Simulation summary

[r²SCAN] amorphous In-Ga-Zn oxide (In:Ga:Zn = 1:3:6), Ga atom (bonded to 4 O; 3.67 Å from the defect) at interstitial H (charge +1; as a hydroxyl; nearest metals Ga at 2.4 Å, In at 2.6 Å, In at 2.6 Å, Zn at 2.7 Å and Zn at 2.9 Å) (remark: such values missed their lab check; a learned potential made the glass): ⁷¹Ga quadrupolar coupling constant C_Q = 24.4 MHz, quadrupolar asymmetry parameter ηQ = 0.39
[HSE06 on r²SCAN geometries] amorphous oxide with a metal composition of In:Ga:Zn = 2:1:2, Ga atom (neighbours O at 1.89, 1.95, 1.96 and 2.00 Å; H at 1.69 Å; nearest metal In at 2.96 Å; 1.69 Å from the defect) at an O vacancy holding two H (charge 0; as two H on metals; the missing O was bonded to 2 In, 1 Ga and 1 Zn; nearest metals Zn at 1.9 Å, In at 2.2 Å, Ga at 2.3 Å, In at 2.6 Å and Zn at 3.1 Å) (remark: such values missed their lab check; a learned potential made the glass; includes a lasting rearrangement of the glass): ⁷¹Ga quadrupolar coupling constant C_Q = 21.2 MHz, quadrupolar asymmetry parameter ηQ = 0.14
[HSE06 on r²SCAN geometries] amorphous oxide with a metal composition of In:Ga:Zn = 1:2:1, Ga atom (bonded to 4 O; 2.55 Å from the defect) (the higher in coupling of 2 such) at interstitial H (charge +1; as a hydroxyl; nearest metals Ga at 2.5 Å, Ga at 2.5 Å, In at 2.6 Å, Ga at 2.9 Å and Ga at 3.3 Å) (remark: such values missed their lab check; a learned potential made the glass): ⁷¹Ga quadrupolar coupling constant C_Q = 22.7 MHz
[HSE06 on r²SCAN geometries] amorphous oxide with a metal composition of In:Ga:Zn = 2:2:1, Ga atom (bonded to 4 O at 1.81 to 1.90 Å) (the lower in coupling of 2 such), defect-free, quenched sample 1 (remark: such values missed their lab check; a learned potential made the glass): ⁷¹Ga quadrupolar coupling constant C_Q = -17.0 MHz
[LAK on r²SCAN geometries] amorphous In-Ga-Zn oxide (In:Ga:Zn = 4:2:3), Ga atom (bonded to 4 O at 1.81 to 1.92 Å) (the higher in coupling of 2 such), defect-free, quenched sample 4 (remark: such values missed their lab check; a learned potential made the glass): ⁷¹Ga quadrupolar coupling constant C_Q = 20.4 MHz
[r²SCAN] amorphous oxide with a metal composition of In:Ga:Zn = 1:3:2, Ga atom (bonded to 4 O; 3.34 Å from the defect) at interstitial H (charge +1; as a hydroxyl; nearest metals Zn at 2.5 Å, In at 2.7 Å, Zn at 2.8 Å, Ga at 3.0 Å and Zn at 3.0 Å) (remark: such values missed their lab check; a learned potential made the glass): ⁷¹Ga quadrupolar coupling constant C_Q = 24.9 MHz, quadrupolar asymmetry parameter ηQ = 0.25
[HSE06 on r²SCAN geometries] amorphous In-Ga-Zn oxide (In:Ga:Zn = 1:1:2), Ga atom (neighbours O at 1.89, 1.94, 1.94, 1.95 and 2.13 Å; nearest metal Zn at 2.80 Å; 1.7 Å from the defect) at an O vacancy (charge +2; the missing O was bonded to 2 Ga and 1 Zn; nearest metals Ga at 1.7 Å, Zn at 1.9 Å, Ga at 1.9 Å, Zn at 3.3 Å and In at 3.3 Å) (remark: such values missed their lab check; a learned potential made the glass; the structure isn't a minimum in HSE06; includes a lasting rearrangement of the glass): ⁷¹Ga quadrupolar coupling constant C_Q = 25.5 MHz, quadrupolar asymmetry parameter ηQ = 0.38
[r²SCAN] am-InGaZnO₄, Ga atom (bonded to 4 O; 3.83 Å from the defect) at an O vacancy (charge +2; the missing O was bonded to 2 Ga and 1 Zn; nearest metals Ga at 2.3 Å, Zn at 2.6 Å, Ga at 3.0 Å, Ga at 3.4 Å and Zn at 3.4 Å) (remark: such values missed their lab check; a learned potential made the glass): ⁷¹Ga quadrupolar coupling constant C_Q = 12.1 MHz, quadrupolar asymmetry parameter ηQ = 0.84